Simulation summary

With r²SCAN+rVV10, we obtain for a free-standing (001) film of 6 cation layers cut from antipolar orthorhombic (Pbca) Hf0.5Zr0.5O2 (indexed on a 10.0 × 5.2 × 5.1 Å cell, Hf and Zr in alternate planes, bare, doped with 1 La for Hf and 1 interstitial H per 53 Å² cell, dopants in the middle layers) (remark: not checked against measurements) an average ECN of La of 7.4, an average length of the bonds formed by lanthanum of 2.422 Å, an avg. La partial charge (Bader) of 2.17 e, a shortest d(La–H) of 4.31 Å and an average change in bond vectors far from the dopants of 0.13 Å. With r²SCAN+rVV10, we obtain for an unsupported ultrathin film of alpha-phase Al2O3 (corundum, R-3c) consisting of 7 cation layers parallel to (0001) (indexed on a 4.8 × 4.8 × 13.0 Å cell, 2×2 cell, bare, doped with 1 La for Al per 78 Å² cell, dopants in the outermost cation layer) (remark: not checked against measurements) an average ECN of La of 3.0, an average length of the bonds formed by lanthanum of 2.134 Å, an avg. La partial charge (Bader) of 2.07 e and an average change in bond vectors far from the dopants of 0.00 Å. Calculations on a free-standing HfO2 slab (parent phase: monoclinic P21/c, orientation: (111), cation layers: 6) (bare, doped with 2 La for Hf and 1 O vacancy per 49 Å² cell, dopants in the middle layers) with r²SCAN+rVV10 (remark: not checked against measurements) yield an average ECN of La of 6.15, an average length of the bonds formed by lanthanum of 2.390 Å, an avg. La partial charge (Bader) of 2.14 e, a minimum distance between lanthanum atoms of 3.84 Å, a d_min(La–V_O) of 1.60 Å and an average change in bond vectors far from the dopants of 0.07 Å.